Calculated properties

crystal, system, theory, remark, result
aqueous cleavage of the Si-O bond of Si(CH3)3-OSi(OH)3 (a cluster model of a silylated oxide or low-k film) by water (helped by acetic acid), "3 further explicit waters, etchant at 1 mol/L, direct path with no adduct", PBE0-D3(BJ)/SMD//B3LYP-D4, this method missed its lab check, "Gibbs energy barrier at 25 °C (largest rise from the reactants or any minimum reached first) 91.1 kJ/mol; log10 of the Eyring rate per bond in s⁻¹ (25 °C, 1 mol/L of etchant) -3.2"
"Si nitride Si-N bond cleavage by F⁻ (Si(NH2)2(OH)-N(SiH3)2 cluster, water as solvent)", "3 further explicit waters, etchant at 1 mol/L, associative path", ωB97M-V/C-PCM//B3LYP-D4, this method missed its lab check; ωB97M-V's Si-N barriers are far below those from measured etch rates, "Gibbs energy barrier at 25 °C (largest rise from the reactants or any minimum reached first) 83.0 kJ/mol; log10 of the Eyring rate per bond in s⁻¹ (25 °C, 1 mol/L of etchant) -1.7"
"Ga-P bond breaking by acid hydrolysis (H3O⁺, aqueous) in the Ga(OH)2(H2O)-PH2 cluster model of GaP", "3 further explicit waters, etchant at 1 mol/L, hydrolysis", ωB97M-V/SMD//B3LYP-D4, "this method missed its lab check; the metal has fewer neighbors than in many solids, so may react far more easily than its film; the metal may hold too few waters; ωB97M-V's barriers on metals are below measured ones", "Gibbs energy barrier at 25 °C (largest rise from the reactants or any minimum reached first) 67.5 kJ/mol; log10 of the Eyring rate per bond in s⁻¹ (25 °C, 1 mol/L of etchant) 1.0"
"reaction Ge(GeH3)2(SiH3)-H + F⁻ (Ge-H cleavage, aqueous, SiGe cluster model)", "3 further explicit waters, etchant at 1 mol/L, direct path with no adduct", ωB97M-V/C-PCM//B3LYP-D4, this method missed its lab check; ωB97M-V's barriers for Ge and SiGe are far above those from measured etch rates, "Gibbs energy barrier at 25 °C (largest rise from the reactants or any minimum reached first) 176.3 kJ/mol; log10 of the Eyring rate per bond in s⁻¹ (25 °C, 1 mol/L of etchant) -18.1"
"breaking of the Al-N bond in a cluster model of AlN, Al(OH)2(H2O)-NHAl(OH)2(H2O), by HF with H3O⁺ participation in the aqueous phase", "3 further explicit waters, etchant at 1 mol/L, its parts already together, a path on which the metal first binds the new group", LC-ωPBE-D3(BJ)/SMD//B3LYP-D4, "this method missed its lab check; the metal has fewer neighbors than in many solids, so may react far more easily than its film; the metal may hold too few waters; ωB97M-V's barriers on metals are below measured ones; forms with a further bridge, which can be much lower, were left out", "Gibbs energy barrier at 25 °C (largest rise from the reactants or any minimum reached first) 80.8 kJ/mol; log10 of the Eyring rate per bond in s⁻¹ (25 °C, 1 mol/L of preassociated etchant) -1.4"
Si-O bond breaking by HCl(aq) in SiO2 modeled as a Si(OSiH3)F2-OSiH3 cluster, "3 further explicit waters, etchant at 1 mol/L, its parts already together, an alternative to the lowest path found, direct path with no adduct", PBE0-D3(BJ)/SMD//B3LYP-D4, this method missed its lab check, Gibbs energy barrier at 25 °C (largest rise from the reactants or any minimum reached first) 100.7 kJ/mol
gallium silicate model compound Si(OH)3-OGa(OH)2(H2O) undergoing Si–O cleavage by HF combined with H3O⁺ in aqueous medium, "3 further explicit waters, etchant at 1 mol/L, its parts already together, an alternative to the lowest path found, associative path", LC-ωPBE-D3(BJ)/SMD//B3LYP-D4, "this method missed its lab check; the metal has fewer neighbors than in many solids, so may react far more easily than its film; the metal may hold too few waters; forms with a further bridge, which can be much lower, were left out", Gibbs energy barrier at 25 °C (largest rise from the reactants or any minimum reached first) 54.5 kJ/mol
breaking of the Si-N bond by H2PO4⁻(aq) in SiN_x modeled as the cluster Si(NH2)3-NH2, "3 further explicit waters, etchant at 1 mol/L, associative path", LC-ωPBE-D3(BJ)/SMD//B3LYP-D4, this method missed its lab check; ωB97M-V's Si-N barriers are far below those from measured etch rates, "Gibbs energy barrier at 25 °C (largest rise from the reactants or any minimum reached first) 25.8 kJ/mol; log10 of the Eyring rate per bond in s⁻¹ (25 °C, 1 mol/L of etchant) 8.3"
silicon nitride wet-etch step in which aqueous HF with H3PO4 breaks the Si-N bond of the model cluster Si(NHSiH3)3-NH2, "3 further explicit waters, etchant at 1 mol/L, its parts already together, associative path", r2SCAN-D4/SMD//B3LYP-D4, this method missed its lab check; ωB97M-V's Si-N barriers are far below those from measured etch rates, "Gibbs energy barrier at 25 °C (largest rise from the reactants or any minimum reached first, even off the path) 68.1 kJ/mol; log10 of the Eyring rate per bond in s⁻¹ (25 °C, 1 mol/L of preassociated etchant) 0.9"
aqueous cleavage of the Si-O bond of Si(OH)3-OPO(OH)2 (a cluster model of phosphosilicate glass) by water (helped by H3PO4), "3 further explicit waters, etchant at 1 mol/L, associative path", ωB97M-V/C-PCM//B3LYP-D4, this method missed its lab check, "Gibbs energy barrier at 25 °C (largest rise from the reactants or any minimum reached first) 43.3 kJ/mol; log10 of the Eyring rate per bond in s⁻¹ (25 °C, 1 mol/L of etchant) 5.2"
the aqueous oxidation of the Si-Si bond of SiH(SiH3)2-SiH3 (a cluster model of silicon) by ClO⁻, "3 further explicit waters, etchant at 1 mol/L, an alternative to the lowest path found, multistep oxidation", ωB97M-V/C-PCM//B3LYP-D4, this method missed its lab check; the vibrations don't confirm a saddle, Gibbs energy barrier at 25 °C (largest rise from the reactants or any minimum reached first) 53.5 kJ/mol
Si-O bond breaking by HF2⁻(aq) in SiO2 modeled as a Si(OSiH3)2(OH)-OH cluster, "3 further explicit waters, etchant at 1 mol/L, associative path", r2SCAN-D4/SMD//B3LYP-D4, this method missed its lab check, "Gibbs energy barrier at 25 °C (largest rise from the reactants or any minimum reached first) 44.8 kJ/mol; log10 of the Eyring rate per bond in s⁻¹ (25 °C, 1 mol/L of etchant) 4.9"